| compound | symmetry | system | method | volume [Å³/atom] |
|---|---|---|---|---|
| ZrTiO4 | P21/m | at 6 GPa | MACE-MPA-0 (machine-learned potential) | 11.0 |
| BiS2 | C2/m | +1.6% uniaxial strain parallel to [100] | GGA-PBEsol | 23.3 |